Simulation summary

Cu2Pr2Sn3 [Cmcm, no. 63] by DFT-r2SCAN → shear modulus G 49 GPa, Young's modulus (Y) 121 GPa